| Compound | Space group | measured | Functional | Result |
|---|---|---|---|---|
| tetragonal SrAg$_3$Si | P4/nmm | - | DFT-r2SCAN | density 6.72 g/cm³; energy above competing phases 53 meV/atom; cohesive energy 3.25 eV/atom; states at Fermi level 0.48 per eV per atom |
| monoclinic Zr$_4$Zn$_2$O | C2/m | - | DFT-r2SCAN | density 6.92 g/cm³; energy above competing phases 26 meV/atom; cohesive energy 5.09 eV/atom; states at Fermi level 0.87 per eV per atom |
| triclinic NaLi$_2$BP$_2$O$_8$ | P$\bar{1}$ | density = 2.684 g/cm³ (triclinic, single crystal, from X-ray cell) | r²SCAN+rVV10 | density 2.73 g/cm³; energy above competing phases -8 meV/atom; cohesive energy 5.46 eV/atom |
| orthorhombic ordered GaSn$_{0.5}$Si$_{0.5}$S$_3$ | Fdd2 | - | r²SCAN+rVV10 | density 3.42 g/cm³; energy above competing phases 63 meV/atom; cohesive energy 3.97 eV/atom |
| orthorhombic TiVB$_2$ | Amm2 | - | DFT-r2SCAN | density 5.14 g/cm³; energy above competing phases 17 meV/atom; cohesive energy 6.33 eV/atom; states at Fermi level 0.47 per eV per atom |
| monoclinic GdHfF$_7$ | P2$_1$ | - | r²SCAN+rVV10 | density 5.62 g/cm³; energy above competing phases 47 meV/atom; cohesive energy 6.14 eV/atom |
| cubic Na$_6$CoBr$_8$ | Fm$\bar{3}$m | - | DFT-r2SCAN | density 3.40 g/cm³; energy above competing phases 12 meV/atom; cohesive energy 3.02 eV/atom |
| Y4PdGa3 | Pmm2 | - | DFT-r2SCAN | density 5.91 g/cm³; energy above competing phases 48 meV/atom; cohesive energy 4.40 eV/atom; states at Fermi level 0.78 per eV per atom |
| LaCuGa3 | I4mm | - | DFT-r2SCAN | density 7.17 g/cm³; energy above competing phases -33 meV/atom; cohesive energy 3.88 eV/atom; states at Fermi level 0.32 per eV per atom |
| orthorhombic CaRh$_5$P$_3$ | Cmcm | - | DFT-r2SCAN | density 7.64 g/cm³; energy above competing phases 152 meV/atom; cohesive energy 5.22 eV/atom; states at Fermi level 0.32 per eV per atom |
| Zr3AlO | Cmcm | - | DFT-r2SCAN | density 6.10 g/cm³; energy above competing phases 3 meV/atom; cohesive energy 6.11 eV/atom; states at Fermi level 0.48 per eV per atom |
| rhombohedral Ca$_5$Al$_9$ | R$\bar{3}$m | - | r²SCAN+rVV10 | density 2.36 g/cm³; energy above competing phases 14 meV/atom; cohesive energy 3.55 eV/atom; states at Fermi level 0.45 per eV per atom |
| In2Se2S | I41md | - | DFT-r2SCAN | density 4.09 g/cm³; energy above competing phases 53 meV/atom; cohesive energy 3.23 eV/atom |
| trigonal BaCoO$_2$ | P3$_1$21 | - | DFT-r2SCAN | density 5.73 g/cm³; energy above competing phases 13 meV/atom; cohesive energy 5.12 eV/atom |
| spinel ZnRh$_2$O$_4$ | - | - | r²SCAN+rVV10 | density 7.26 g/cm³; energy above competing phases -28 meV/atom; cohesive energy 4.71 eV/atom |
| Pu3Co | Cmcm | density = 14.76 g/cm³ (orthorhombic, X-ray density) | DFT-r2SCAN | density 13.97 g/cm³; energy above competing phases -1 meV/atom; cohesive energy 3.64 eV/atom; states at Fermi level 1.79 per eV per atom |
| monoclinic LiOH·H$_2$O | C2/m | density = 1.51 g/cm³ (293 K) | rev-vdW-DF2 | density 1.52 g/cm³; energy above competing phases -20 meV/atom |
| Mn2AsO2(PO4) | Pnma | - | r²SCAN+U | density 4.03 g/cm³; energy above competing phases 55 meV/atom |
| monoclinic HfSbTe | C2/m | - | DFT-HSE06 | density 9.56 g/cm³; energy above competing phases 13 meV/atom |
| tetragonal CuMg$_2$InSe$_4$ | I$\bar{4}$2m | - | DFT-r2SCAN | density 4.43 g/cm³; energy above competing phases 20 meV/atom; cohesive energy 3.47 eV/atom |
| orthorhombic Ti$_6$NbRh$_5$ | Immm | - | DFT-r2SCAN | density 8.27 g/cm³; energy above competing phases -16 meV/atom; cohesive energy 5.87 eV/atom; states at Fermi level 0.59 per eV per atom |
| tetragonal BaGe$_2$P$_2$ | P4$_2$mc | density = 4.6 g/cm³ (single crystal, measured density) | DFT-r2SCAN | density 4.57 g/cm³; energy above competing phases -21 meV/atom; cohesive energy 3.94 eV/atom |
| orthorhombic PbCu$_2$SeS$_2$ | Cmc2$_1$ | - | DFT-r2SCAN | density 5.95 g/cm³; energy above competing phases 102 meV/atom; cohesive energy 3.49 eV/atom; states at Fermi level 0.86 per eV per atom |
| cubic CaYRh$_4$ | F$\bar{4}$3m | - | DFT-r2SCAN | density 8.52 g/cm³; energy above competing phases -6 meV/atom; cohesive energy 5.29 eV/atom; states at Fermi level 0.66 per eV per atom |